Relaxed structures from a DFT study of H at the Σ27 (115)[1-10] symmetric tilt grain boundary in fcc Cu

They can include metastable forms and reference structures, such as a clean host or a free molecule. Learned potentials proposed many of the starting structures, and made any amorphous part.

A periodic cell (Cu216H), relaxed in r2SCAN with the first 30 atoms held:
217
Lattice="7.5851 0 0 0 13.1378 0 0 0 24.9664" pbc="T T T"
Cu 0 7.559 0.283
Cu 2.528 7.559 0.283
Cu 5.057 7.559 0.283
Cu 1.264 2.945 0.716
Cu 3.793 2.945 0.716
Cu 6.321 2.945 0.716
Cu 1.264 5.498 1.005
Cu 3.793 5.498 1.005
Cu 6.321 5.498 1.005
Cu 0 10.713 0.956
Cu 2.528 10.713 0.956
Cu 5.057 10.713 0.956
Cu 1.264 12.79 1.396
Cu 3.793 12.79 1.396
Cu 6.321 12.79 1.396
Cu 1.264 6.221 23.57
Cu 3.793 6.221 23.57
Cu 6.321 6.221 23.57
Cu 0 4.144 24.01
Cu 2.528 4.144 24.01
Cu 5.057 4.144 24.01
Cu 1.264 12.067 23.961
Cu 3.793 12.067 23.961
Cu 6.321 12.067 23.961
Cu 1.264 9.514 24.25
Cu 3.793 9.514 24.25
Cu 6.321 9.514 24.25
Cu 0 0.99 24.683
Cu 2.528 0.99 24.683
Cu 5.057 0.99 24.683
Cu 1.262 8.718 2.035
Cu 3.79 8.718 2.036
Cu 6.319 8.718 2.036
Cu 0.003 1.591 2.287
Cu 2.531 1.591 2.287
Cu 5.06 1.591 2.287
Cu 2.526 4.09 2.634
Cu 5.054 4.09 2.634
Cu 7.583 4.09 2.634
Cu 2.522 6.68 3.007
Cu 5.051 6.68 3.007
Cu 7.579 6.679 3.007
Cu 1.263 10.97 3.086
Cu 3.792 10.972 3.086
Cu 6.318 10.972 3.087
Cu 1.265 0.129 3.815
Cu 3.794 0.129 3.814
Cu 6.322 0.129 3.814
Cu 1.261 2.542 4.233
Cu 3.789 2.542 4.233
Cu 6.318 2.542 4.233
Cu 2.523 9.143 4.174
Cu 5.05 9.144 4.175
Cu 7.578 9.143 4.174
Cu 1.256 4.978 4.604
Cu 3.784 4.979 4.603
Cu 6.314 4.979 4.603
Cu 1.251 7.34 5.239
Cu 3.78 7.34 5.241
Cu 6.307 7.34 5.24
Cu 2.526 11.623 5.157
Cu 5.053 11.627 5.165
Cu 7.58 11.622 5.157
Cu 2.525 0.902 5.809
Cu 5.051 0.905 5.805
Cu 7.577 0.903 5.809
Cu 2.518 3.291 6.24
Cu 5.045 3.293 6.235
Cu 7.573 3.292 6.24
Cu 1.254 9.859 6.245
Cu 3.781 9.861 6.248
Cu 6.311 9.861 6.248
Cu 2.512 5.68 6.668
Cu 5.04 5.675 6.671
Cu 7.568 5.681 6.667
Cu 1.255 12.368 7.223
Cu 3.783 12.379 7.243
Cu 6.312 12.379 7.243
Cu 2.51 8.093 7.325
Cu 5.038 8.092 7.324
Cu 7.567 8.094 7.324
Cu 1.249 1.613 7.845
Cu 3.788 1.604 7.868
Cu 6.297 1.604 7.867
Cu 3.773 4.037 8.246
Cu 6.303 4.037 8.245
Cu 1.245 4.052 8.239
Cu 2.511 10.578 8.323
Cu 5.042 10.575 8.32
Cu 7.572 10.578 8.323
Cu 3.77 6.448 8.669
Cu 6.298 6.448 8.669
Cu 1.241 6.452 8.669
Cu 1.243 8.739 9.405
Cu 3.772 8.741 9.404
Cu 6.3 8.741 9.404
Cu 2.538 12.989 9.479
Cu 5.042 13.038 9.486
Cu 7.545 12.987 9.478
H 1.249 1.153 9.681
Cu 2.53 2.509 9.855
Cu 5.039 2.483 9.85
Cu 7.546 2.508 9.855
Cu 2.502 4.988 10.197
Cu 5.031 4.985 10.196
Cu 7.561 4.988 10.197
Cu 1.247 10.97 10.478
Cu 3.776 10.986 10.468
Cu 6.303 10.985 10.469
Cu 1.243 6.919 11.096
Cu 3.774 6.92 11.095
Cu 6.298 6.92 11.094
Cu 1.248 1.1 11.535
Cu 3.787 1.083 11.5
Cu 6.293 1.082 11.499
Cu 2.507 8.989 11.543
Cu 5.034 8.997 11.539
Cu 7.562 8.99 11.544
Cu 3.765 3.634 11.773
Cu 6.297 3.633 11.773
Cu 1.239 3.656 11.788
Cu 2.511 12.159 12.213
Cu 5.038 12.155 12.214
Cu 7.566 12.158 12.214
Cu 2.512 5.594 12.78
Cu 5.038 5.582 12.773
Cu 7.563 5.594 12.78
Cu 1.24 10.2 13.207
Cu 3.768 10.2 13.208
Cu 6.297 10.2 13.208
Cu 2.504 2.446 13.453
Cu 7.56 2.446 13.453
Cu 5.032 2.453 13.459
Cu 1.249 7.647 13.502
Cu 3.78 7.646 13.501
Cu 6.303 7.647 13.5
Cu 1.244 0.364 13.895
Cu 3.774 0.366 13.889
Cu 6.299 0.366 13.889
Cu 1.246 4.44 14.534
Cu 3.773 4.44 14.534
Cu 6.304 4.439 14.535
Cu 2.503 11.56 14.778
Cu 5.031 11.561 14.777
Cu 7.559 11.56 14.779
Cu 2.512 9.065 15.125
Cu 5.04 9.065 15.126
Cu 7.568 9.064 15.126
Cu 2.516 6.479 15.5
Cu 5.044 6.476 15.499
Cu 7.573 6.478 15.5
Cu 1.241 2.18 15.585
Cu 3.768 2.18 15.585
Cu 6.299 2.179 15.585
Cu 1.237 13.021 16.31
Cu 3.764 13.021 16.309
Cu 6.294 13.021 16.309
Cu 2.513 4.009 16.669
Cu 5.041 4.009 16.668
Cu 7.57 4.009 16.669
Cu 1.246 10.611 16.726
Cu 3.774 10.612 16.726
Cu 6.302 10.612 16.726
Cu 1.254 8.178 17.094
Cu 3.782 8.177 17.093
Cu 6.31 8.177 17.093
Cu 2.508 1.521 17.66
Cu 5.037 1.522 17.658
Cu 7.565 1.521 17.66
Cu 1.258 5.817 17.724
Cu 3.786 5.817 17.725
Cu 6.314 5.817 17.725
Cu 2.509 12.245 18.306
Cu 5.038 12.246 18.305
Cu 7.566 12.245 18.306
Cu 1.253 3.29 18.732
Cu 3.782 3.29 18.732
Cu 6.31 3.29 18.732
Cu 2.518 9.861 18.73
Cu 5.046 9.861 18.73
Cu 7.575 9.861 18.729
Cu 2.526 7.476 19.155
Cu 5.054 7.476 19.155
Cu 7.583 7.476 19.155
Cu 1.249 0.766 19.739
Cu 3.778 0.766 19.738
Cu 6.306 0.766 19.738
Cu 2.526 5.061 19.802
Cu 5.055 5.061 19.802
Cu 7.583 5.061 19.802
Cu 1.254 11.544 20.368
Cu 3.783 11.545 20.368
Cu 6.311 11.545 20.368
Cu 1.262 9.109 20.732
Cu 3.79 9.109 20.733
Cu 6.319 9.109 20.733
Cu 2.522 2.573 20.796
Cu 5.05 2.574 20.797
Cu 7.578 2.573 20.796
Cu 3.799 6.7 21.15
Cu 6.327 6.7 21.15
Cu 1.27 6.699 21.15
Cu 1.264 4.405 21.879
Cu 3.792 4.405 21.879
Cu 6.321 4.405 21.879
Cu 2.521 0.107 21.966
Cu 5.049 0.106 21.966
Cu 7.577 0.107 21.966
Cu 2.525 10.655 22.334
Cu 5.054 10.655 22.334
Cu 7.582 10.655 22.334
Cu 0.004 8.159 22.679
Cu 2.533 8.159 22.679
Cu 5.061 8.159 22.679
Cu 1.261 2.149 22.932
Cu 3.79 2.148 22.932
Cu 6.318 2.148 22.932

A periodic cell (Cu216H), relaxed in r2SCAN with the first 30 atoms held:
217
Lattice="7.5851 0 0 0 13.1378 0 0 0 24.9664" pbc="T T T"
Cu 0 7.559 0.283
Cu 2.528 7.559 0.283
Cu 5.057 7.559 0.283
Cu 1.264 2.945 0.716
Cu 3.793 2.945 0.716
Cu 6.321 2.945 0.716
Cu 1.264 5.498 1.005
Cu 3.793 5.498 1.005
Cu 6.321 5.498 1.005
Cu 0 10.713 0.956
Cu 2.528 10.713 0.956
Cu 5.057 10.713 0.956
Cu 1.264 12.79 1.396
Cu 3.793 12.79 1.396
Cu 6.321 12.79 1.396
Cu 1.264 6.221 23.57
Cu 3.793 6.221 23.57
Cu 6.321 6.221 23.57
Cu 0 4.144 24.01
Cu 2.528 4.144 24.01
Cu 5.057 4.144 24.01
Cu 1.264 12.067 23.961
Cu 3.793 12.067 23.961
Cu 6.321 12.067 23.961
Cu 1.264 9.514 24.25
Cu 3.793 9.514 24.25
Cu 6.321 9.514 24.25
Cu 0 0.99 24.683
Cu 2.528 0.99 24.683
Cu 5.057 0.99 24.683
Cu 1.262 8.716 2.034
Cu 3.791 8.717 2.035
Cu 6.318 8.717 2.035
Cu 0.003 1.59 2.287
Cu 2.531 1.59 2.287
Cu 5.06 1.59 2.287
Cu 2.526 4.089 2.633
Cu 5.054 4.088 2.634
Cu 7.583 4.088 2.633
Cu 2.522 6.679 3.007
Cu 5.05 6.68 3.009
Cu 7.579 6.679 3.007
Cu 1.262 10.969 3.087
Cu 3.79 10.97 3.086
Cu 6.32 10.97 3.085
Cu 1.265 0.127 3.816
Cu 3.793 0.128 3.814
Cu 6.322 0.128 3.815
Cu 1.261 2.54 4.233
Cu 3.789 2.54 4.232
Cu 6.318 2.541 4.233
Cu 2.523 9.139 4.172
Cu 5.05 9.143 4.179
Cu 7.577 9.139 4.172
Cu 1.256 4.978 4.601
Cu 3.785 4.977 4.602
Cu 6.313 4.978 4.602
Cu 1.251 7.338 5.242
Cu 3.779 7.338 5.244
Cu 6.308 7.338 5.244
Cu 2.526 11.621 5.16
Cu 5.053 11.621 5.155
Cu 7.579 11.621 5.16
Cu 2.526 0.903 5.812
Cu 5.051 0.901 5.809
Cu 7.577 0.903 5.812
Cu 2.518 3.29 6.235
Cu 5.045 3.282 6.24
Cu 7.573 3.291 6.235
Cu 1.253 9.849 6.237
Cu 3.783 9.86 6.252
Cu 6.309 9.859 6.252
Cu 2.512 5.675 6.667
Cu 5.04 5.67 6.668
Cu 7.568 5.675 6.667
Cu 1.255 12.378 7.211
Cu 3.794 12.369 7.237
Cu 6.302 12.369 7.236
Cu 2.51 8.09 7.33
Cu 5.039 8.086 7.328
Cu 7.567 8.089 7.331
Cu 1.251 1.609 7.868
Cu 3.778 1.586 7.881
Cu 6.309 1.586 7.881
Cu 1.245 4.033 8.239
Cu 3.774 4.026 8.241
Cu 6.302 4.027 8.241
Cu 2.527 10.551 8.323
Cu 5.042 10.574 8.34
Cu 7.557 10.55 8.324
Cu 1.241 6.435 8.666
Cu 3.77 6.439 8.667
Cu 6.297 6.44 8.667
H 1.253 11.841 8.954
Cu 1.244 8.711 9.418
Cu 3.773 8.728 9.417
Cu 6.3 8.729 9.417
Cu 5.045 13.009 9.494
Cu 2.538 13.054 9.523
Cu 7.551 13.053 9.522
Cu 2.508 2.483 9.846
Cu 5.038 2.479 9.844
Cu 7.57 2.483 9.845
Cu 2.503 4.972 10.188
Cu 5.032 4.971 10.188
Cu 7.559 4.973 10.188
Cu 1.248 10.931 10.533
Cu 3.786 10.961 10.501
Cu 6.295 10.962 10.501
Cu 1.244 6.892 11.101
Cu 3.771 6.894 11.096
Cu 6.3 6.895 11.095
Cu 1.249 1.105 11.507
Cu 3.778 1.094 11.491
Cu 6.305 1.094 11.491
Cu 2.509 8.958 11.558
Cu 5.035 8.955 11.562
Cu 7.561 8.958 11.558
Cu 1.238 3.635 11.767
Cu 3.767 3.628 11.763
Cu 6.295 3.628 11.763
Cu 2.514 12.181 12.218
Cu 5.039 12.18 12.217
Cu 7.565 12.181 12.218
Cu 2.511 5.571 12.781
Cu 5.038 5.57 12.779
Cu 7.564 5.571 12.78
Cu 1.24 10.209 13.193
Cu 3.77 10.207 13.197
Cu 6.295 10.207 13.197
Cu 2.504 2.47 13.464
Cu 5.032 2.468 13.46
Cu 7.56 2.47 13.464
Cu 1.249 7.633 13.508
Cu 3.777 7.633 13.507
Cu 6.307 7.634 13.506
Cu 1.244 0.384 13.894
Cu 3.773 0.386 13.891
Cu 6.301 0.385 13.891
Cu 1.246 4.454 14.554
Cu 3.775 4.453 14.555
Cu 6.303 4.452 14.555
Cu 2.502 11.57 14.769
Cu 5.031 11.571 14.769
Cu 7.559 11.57 14.769
Cu 2.512 9.072 15.116
Cu 5.041 9.071 15.118
Cu 7.57 9.072 15.116
Cu 2.516 6.487 15.509
Cu 5.044 6.488 15.507
Cu 7.572 6.487 15.51
Cu 1.241 2.189 15.592
Cu 3.77 2.188 15.591
Cu 6.297 2.188 15.59
Cu 1.236 13.026 16.307
Cu 3.765 13.026 16.306
Cu 6.293 13.026 16.306
Cu 2.513 4.012 16.684
Cu 5.042 4.013 16.684
Cu 7.57 4.012 16.684
Cu 1.246 10.618 16.72
Cu 3.775 10.619 16.72
Cu 6.303 10.619 16.719
Cu 1.254 8.186 17.091
Cu 3.782 8.187 17.091
Cu 6.311 8.187 17.091
Cu 2.508 1.523 17.662
Cu 5.037 1.523 17.663
Cu 7.565 1.523 17.662
Cu 1.257 5.824 17.727
Cu 3.786 5.825 17.727
Cu 6.314 5.826 17.727
Cu 2.51 12.248 18.303
Cu 5.038 12.249 18.304
Cu 7.566 12.248 18.303
Cu 1.253 3.288 18.741
Cu 3.781 3.289 18.741
Cu 6.31 3.289 18.741
Cu 2.519 9.866 18.726
Cu 5.047 9.866 18.727
Cu 7.575 9.866 18.726
Cu 2.526 7.482 19.154
Cu 5.055 7.482 19.154
Cu 7.583 7.482 19.154
Cu 1.25 0.767 19.74
Cu 3.777 0.767 19.74
Cu 6.306 0.767 19.74
Cu 2.527 5.064 19.801
Cu 5.055 5.064 19.801
Cu 7.583 5.064 19.802
Cu 1.255 11.546 20.367
Cu 3.783 11.546 20.367
Cu 6.311 11.547 20.367
Cu 1.262 9.112 20.731
Cu 3.79 9.112 20.731
Cu 6.319 9.112 20.731
Cu 2.522 2.572 20.802
Cu 5.05 2.572 20.801
Cu 7.578 2.572 20.802
Cu 1.27 6.702 21.149
Cu 3.799 6.702 21.149
Cu 6.327 6.702 21.149
Cu 1.264 4.407 21.878
Cu 3.792 4.407 21.878
Cu 6.32 4.407 21.878
Cu 2.521 0.107 21.968
Cu 5.049 0.108 21.966
Cu 7.578 0.108 21.967
Cu 2.526 10.656 22.333
Cu 5.054 10.656 22.333
Cu 7.582 10.656 22.333
Cu 0.004 8.16 22.678
Cu 2.533 8.16 22.679
Cu 5.061 8.16 22.678
Cu 1.261 2.149 22.934
Cu 3.79 2.15 22.935
Cu 6.318 2.15 22.935

A periodic cell (Cu216H), relaxed in r2SCAN with the first 30 atoms held:
217
Lattice="7.5851 0 0 0 13.1378 0 0 0 24.9664" pbc="T T T"
Cu 0 7.559 0.283
Cu 2.528 7.559 0.283
Cu 5.057 7.559 0.283
Cu 1.264 2.945 0.716
Cu 3.793 2.945 0.716
Cu 6.321 2.945 0.716
Cu 1.264 5.498 1.005
Cu 3.793 5.498 1.005
Cu 6.321 5.498 1.005
Cu 0 10.713 0.956
Cu 2.528 10.713 0.956
Cu 5.057 10.713 0.956
Cu 1.264 12.79 1.396
Cu 3.793 12.79 1.396
Cu 6.321 12.79 1.396
Cu 1.264 6.221 23.57
Cu 3.793 6.221 23.57
Cu 6.321 6.221 23.57
Cu 0 4.144 24.01
Cu 2.528 4.144 24.01
Cu 5.057 4.144 24.01
Cu 1.264 12.067 23.961
Cu 3.793 12.067 23.961
Cu 6.321 12.067 23.961
Cu 1.264 9.514 24.25
Cu 3.793 9.514 24.25
Cu 6.321 9.514 24.25
Cu 0 0.99 24.683
Cu 2.528 0.99 24.683
Cu 5.057 0.99 24.683
Cu 1.262 8.718 2.033
Cu 3.79 8.718 2.033
Cu 6.319 8.718 2.033
Cu 0.003 1.591 2.286
Cu 2.531 1.591 2.286
Cu 5.06 1.591 2.287
Cu 2.526 4.09 2.633
Cu 5.055 4.09 2.633
Cu 7.583 4.089 2.633
Cu 2.523 6.681 3.006
Cu 5.051 6.681 3.006
Cu 7.579 6.68 3.004
Cu 1.263 10.971 3.084
Cu 3.79 10.971 3.085
Cu 6.319 10.971 3.084
Cu 1.266 0.13 3.813
Cu 3.793 0.13 3.811
Cu 6.322 0.13 3.813
Cu 1.261 2.544 4.232
Cu 3.789 2.545 4.231
Cu 6.318 2.544 4.232
Cu 2.522 9.143 4.171
Cu 5.05 9.143 4.171
Cu 7.579 9.141 4.17
Cu 1.257 4.981 4.601
Cu 3.785 4.981 4.602
Cu 6.313 4.981 4.601
Cu 1.251 7.34 5.238
Cu 3.78 7.341 5.239
Cu 6.307 7.34 5.238
Cu 2.525 11.624 5.155
Cu 5.053 11.624 5.154
Cu 7.581 11.623 5.152
Cu 2.524 0.908 5.802
Cu 5.049 0.908 5.802
Cu 7.579 0.908 5.803
Cu 2.517 3.295 6.235
Cu 5.046 3.294 6.236
Cu 7.575 3.296 6.236
Cu 1.253 9.858 6.239
Cu 3.781 9.861 6.243
Cu 6.31 9.858 6.239
Cu 2.512 5.68 6.668
Cu 5.04 5.68 6.668
Cu 7.569 5.681 6.668
Cu 1.26 12.375 7.219
Cu 3.784 12.377 7.225
Cu 6.307 12.375 7.219
Cu 2.51 8.094 7.322
Cu 5.038 8.094 7.323
Cu 7.567 8.093 7.322
Cu 1.256 1.609 7.862
Cu 3.779 1.605 7.864
Cu 6.303 1.609 7.862
Cu 1.247 4.042 8.242
Cu 3.774 4.04 8.244
Cu 6.301 4.043 8.242
Cu 2.512 10.58 8.314
Cu 5.042 10.58 8.314
Cu 7.569 10.575 8.311
Cu 1.241 6.449 8.668
Cu 6.297 6.449 8.668
Cu 3.769 6.453 8.669
Cu 7.57 13.012 9.343
Cu 1.242 8.74 9.399
Cu 3.771 8.749 9.402
Cu 6.299 8.739 9.4
Cu 5.032 13.032 9.449
Cu 2.525 13.034 9.45
Cu 2.511 2.487 9.838
Cu 5.038 2.487 9.838
Cu 7.567 2.501 9.832
Cu 2.504 4.988 10.195
Cu 5.03 4.988 10.195
Cu 7.56 4.991 10.195
Cu 1.255 10.98 10.456
Cu 3.775 11.008 10.456
Cu 6.294 10.978 10.457
H 7.57 0.121 11.027
Cu 1.244 6.926 11.096
Cu 3.772 6.927 11.094
Cu 6.3 6.926 11.096
Cu 1.287 1.109 11.513
Cu 3.777 1.058 11.469
Cu 6.267 1.108 11.511
Cu 2.507 9.002 11.538
Cu 5.032 9.002 11.539
Cu 7.562 9.006 11.538
Cu 1.237 3.63 11.762
Cu 3.766 3.617 11.758
Cu 6.297 3.63 11.762
Cu 2.516 12.134 12.232
Cu 5.03 12.134 12.232
Cu 7.566 12.096 12.276
Cu 2.511 5.574 12.765
Cu 5.036 5.574 12.765
Cu 7.566 5.576 12.768
Cu 1.243 10.175 13.229
Cu 3.767 10.176 13.228
Cu 6.292 10.175 13.229
Cu 2.501 2.455 13.453
Cu 5.035 2.454 13.453
Cu 7.56 2.464 13.468
Cu 1.25 7.63 13.506
Cu 3.777 7.63 13.505
Cu 6.305 7.63 13.506
Cu 1.248 0.372 13.906
Cu 3.771 0.372 13.882
Cu 6.295 0.372 13.906
Cu 3.774 4.441 14.534
Cu 1.247 4.45 14.541
Cu 6.301 4.451 14.541
Cu 2.503 11.559 14.781
Cu 5.029 11.56 14.781
Cu 7.559 11.556 14.787
Cu 2.51 9.053 15.137
Cu 5.04 9.053 15.136
Cu 7.568 9.05 15.137
Cu 2.517 6.476 15.511
Cu 5.041 6.476 15.51
Cu 7.572 6.477 15.512
Cu 1.243 2.185 15.59
Cu 3.77 2.182 15.581
Cu 6.298 2.185 15.59
Cu 1.236 13.021 16.315
Cu 3.765 13.023 16.305
Cu 6.295 13.021 16.315
Cu 2.515 4.01 16.672
Cu 5.04 4.011 16.672
Cu 7.57 4.012 16.673
Cu 1.246 10.61 16.729
Cu 3.775 10.612 16.729
Cu 6.302 10.61 16.73
Cu 1.253 8.176 17.104
Cu 3.781 8.177 17.103
Cu 6.309 8.176 17.104
Cu 2.51 1.522 17.66
Cu 5.035 1.522 17.66
Cu 7.565 1.522 17.662
Cu 1.258 5.816 17.732
Cu 3.786 5.817 17.733
Cu 6.313 5.816 17.732
Cu 2.512 12.246 18.306
Cu 5.036 12.246 18.307
Cu 7.567 12.244 18.309
Cu 1.254 3.289 18.735
Cu 3.782 3.29 18.735
Cu 6.31 3.29 18.734
Cu 2.518 9.862 18.734
Cu 5.046 9.862 18.734
Cu 7.575 9.86 18.733
Cu 2.526 7.476 19.162
Cu 5.054 7.477 19.162
Cu 7.583 7.474 19.162
Cu 1.25 0.766 19.738
Cu 3.778 0.767 19.74
Cu 6.306 0.766 19.738
Cu 2.527 5.059 19.806
Cu 5.055 5.059 19.806
Cu 7.583 5.059 19.806
Cu 1.255 11.545 20.369
Cu 3.783 11.545 20.371
Cu 6.311 11.545 20.369
Cu 1.261 9.11 20.735
Cu 3.79 9.11 20.735
Cu 6.318 9.109 20.735
Cu 2.522 2.572 20.798
Cu 5.051 2.572 20.798
Cu 7.579 2.572 20.797
Cu 1.27 6.698 21.153
Cu 3.798 6.699 21.153
Cu 6.326 6.698 21.153
Cu 1.264 4.403 21.88
Cu 3.792 4.404 21.88
Cu 6.321 4.404 21.881
Cu 2.521 0.107 21.967
Cu 5.049 0.107 21.967
Cu 7.578 0.107 21.966
Cu 2.525 10.655 22.335
Cu 5.054 10.655 22.335
Cu 7.582 10.655 22.335
Cu 0.004 8.159 22.68
Cu 2.533 8.159 22.68
Cu 5.061 8.159 22.68
Cu 1.262 2.148 22.933
Cu 3.79 2.148 22.933
Cu 6.318 2.148 22.933

A periodic cell (Cu216H), relaxed in r2SCAN with the first 30 atoms held:
217
Lattice="7.5851 0 0 0 13.1378 0 0 0 24.9664" pbc="T T T"
Cu 0 7.559 0.283
Cu 2.528 7.559 0.283
Cu 5.057 7.559 0.283
Cu 1.264 2.945 0.716
Cu 3.793 2.945 0.716
Cu 6.321 2.945 0.716
Cu 1.264 5.498 1.005
Cu 3.793 5.498 1.005
Cu 6.321 5.498 1.005
Cu 0 10.713 0.956
Cu 2.528 10.713 0.956
Cu 5.057 10.713 0.956
Cu 1.264 12.79 1.396
Cu 3.793 12.79 1.396
Cu 6.321 12.79 1.396
Cu 1.264 6.221 23.57
Cu 3.793 6.221 23.57
Cu 6.321 6.221 23.57
Cu 0 4.144 24.01
Cu 2.528 4.144 24.01
Cu 5.057 4.144 24.01
Cu 1.264 12.067 23.961
Cu 3.793 12.067 23.961
Cu 6.321 12.067 23.961
Cu 1.264 9.514 24.25
Cu 3.793 9.514 24.25
Cu 6.321 9.514 24.25
Cu 0 0.99 24.683
Cu 2.528 0.99 24.683
Cu 5.057 0.99 24.683
Cu 1.262 8.719 2.032
Cu 3.79 8.719 2.032
Cu 6.318 8.719 2.032
Cu 0.003 1.592 2.287
Cu 2.531 1.591 2.287
Cu 5.06 1.591 2.287
Cu 2.526 4.09 2.634
Cu 5.055 4.09 2.634
Cu 7.583 4.09 2.634
Cu 2.522 6.681 3.005
Cu 5.051 6.681 3.005
Cu 7.579 6.681 3.005
Cu 1.264 10.972 3.086
Cu 3.791 10.973 3.086
Cu 6.319 10.973 3.086
Cu 1.265 0.131 3.813
Cu 3.794 0.131 3.814
Cu 6.323 0.131 3.814
Cu 1.261 2.544 4.233
Cu 3.789 2.545 4.233
Cu 6.318 2.545 4.234
Cu 2.523 9.142 4.17
Cu 5.05 9.142 4.17
Cu 7.579 9.141 4.168
Cu 1.256 4.981 4.602
Cu 3.784 4.981 4.603
Cu 6.313 4.981 4.603
Cu 1.251 7.34 5.237
Cu 3.78 7.339 5.24
Cu 6.308 7.34 5.238
Cu 2.525 11.628 5.158
Cu 5.052 11.628 5.158
Cu 7.582 11.626 5.157
Cu 2.522 0.908 5.806
Cu 5.052 0.908 5.806
Cu 7.58 0.908 5.806
Cu 2.516 3.295 6.238
Cu 5.046 3.295 6.238
Cu 7.574 3.295 6.239
Cu 1.254 9.859 6.236
Cu 3.782 9.861 6.237
Cu 6.31 9.859 6.236
Cu 2.51 5.68 6.67
Cu 5.042 5.68 6.67
Cu 7.568 5.681 6.67
Cu 1.256 12.379 7.229
Cu 3.784 12.383 7.236
Cu 6.312 12.379 7.228
Cu 2.511 8.096 7.32
Cu 5.038 8.096 7.319
Cu 7.567 8.095 7.32
Cu 1.252 1.605 7.868
Cu 3.778 1.609 7.861
Cu 6.304 1.605 7.867
Cu 1.246 4.044 8.249
Cu 3.773 4.047 8.242
Cu 6.301 4.044 8.25
Cu 2.513 10.58 8.306
Cu 5.042 10.581 8.306
Cu 7.57 10.577 8.305
Cu 1.243 6.458 8.669
Cu 3.769 6.455 8.67
Cu 6.295 6.458 8.669
Cu 1.243 8.753 9.399
Cu 3.772 8.752 9.396
Cu 6.3 8.753 9.399
Cu 7.571 13.022 9.434
Cu 2.516 13.04 9.452
Cu 5.04 13.04 9.451
Cu 2.52 2.49 9.835
Cu 5.026 2.489 9.834
Cu 7.565 2.485 9.814
Cu 2.504 4.994 10.197
Cu 5.03 4.993 10.198
Cu 7.56 5.005 10.196
Cu 1.246 11.015 10.444
Cu 3.775 11.01 10.443
Cu 6.303 11.016 10.444
Cu 1.245 6.938 11.095
Cu 3.773 6.94 11.092
Cu 6.299 6.939 11.095
Cu 1.274 1.016 11.444
Cu 6.276 1.013 11.444
Cu 3.776 1.065 11.475
Cu 2.506 9.021 11.529
Cu 5.034 9.022 11.529
Cu 7.563 9.02 11.531
H 7.565 2.316 11.63
Cu 1.26 3.646 11.776
Cu 3.766 3.618 11.763
Cu 6.274 3.643 11.775
Cu 2.512 12.134 12.221
Cu 5.035 12.133 12.222
Cu 7.567 12.124 12.229
Cu 2.512 5.584 12.765
Cu 5.037 5.584 12.765
Cu 7.567 5.593 12.771
Cu 1.241 10.183 13.225
Cu 3.768 10.187 13.221
Cu 6.295 10.184 13.226
Cu 2.514 2.446 13.465
Cu 5.023 2.446 13.464
Cu 7.561 2.463 13.491
Cu 1.25 7.641 13.502
Cu 3.778 7.64 13.499
Cu 6.305 7.643 13.501
Cu 1.247 0.362 13.883
Cu 3.772 0.362 13.884
Cu 6.298 0.362 13.884
Cu 1.249 4.446 14.532
Cu 3.775 4.446 14.537
Cu 6.301 4.446 14.533
Cu 2.503 11.557 14.781
Cu 5.03 11.557 14.782
Cu 7.559 11.559 14.781
Cu 2.513 9.055 15.134
Cu 5.038 9.056 15.134
Cu 7.569 9.057 15.134
Cu 2.515 6.476 15.503
Cu 5.045 6.477 15.504
Cu 7.573 6.478 15.504
Cu 1.244 2.177 15.586
Cu 3.77 2.178 15.591
Cu 6.295 2.177 15.586
Cu 1.237 13.02 16.308
Cu 3.766 13.02 16.307
Cu 6.294 13.019 16.308
Cu 2.514 4.009 16.669
Cu 5.042 4.009 16.669
Cu 7.571 4.009 16.667
Cu 1.246 10.61 16.728
Cu 3.774 10.61 16.73
Cu 6.303 10.61 16.728
Cu 1.254 8.176 17.1
Cu 3.782 8.174 17.1
Cu 6.311 8.176 17.1
Cu 2.507 1.519 17.661
Cu 5.038 1.519 17.661
Cu 7.566 1.519 17.661
Cu 1.258 5.815 17.727
Cu 3.786 5.815 17.729
Cu 6.314 5.815 17.727
Cu 2.51 12.244 18.305
Cu 5.038 12.244 18.305
Cu 7.567 12.244 18.305
Cu 1.254 3.29 18.731
Cu 3.782 3.289 18.732
Cu 6.311 3.29 18.731
Cu 2.518 9.859 18.732
Cu 5.047 9.86 18.732
Cu 7.575 9.86 18.732
Cu 2.526 7.474 19.159
Cu 5.055 7.474 19.159
Cu 7.583 7.474 19.158
Cu 1.249 0.764 19.74
Cu 3.778 0.766 19.737
Cu 6.307 0.765 19.739
Cu 2.527 5.059 19.804
Cu 5.056 5.059 19.804
Cu 7.584 5.059 19.804
Cu 1.255 11.543 20.368
Cu 3.783 11.544 20.369
Cu 6.311 11.543 20.367
Cu 1.261 9.109 20.734
Cu 3.79 9.109 20.734
Cu 6.319 9.109 20.734
Cu 2.522 2.573 20.796
Cu 5.051 2.573 20.796
Cu 7.579 2.573 20.796
Cu 1.27 6.698 21.152
Cu 3.799 6.698 21.152
Cu 6.327 6.698 21.152
Cu 1.264 4.404 21.88
Cu 3.792 4.404 21.879
Cu 6.321 4.404 21.879
Cu 2.521 0.106 21.966
Cu 5.049 0.106 21.966
Cu 7.578 0.106 21.966
Cu 2.525 10.655 22.334
Cu 5.054 10.655 22.334
Cu 7.582 10.655 22.334
Cu 0.004 8.159 22.68
Cu 2.533 8.159 22.68
Cu 5.061 8.159 22.679
Cu 1.261 2.148 22.932
Cu 3.79 2.147 22.932
Cu 6.318 2.148 22.932
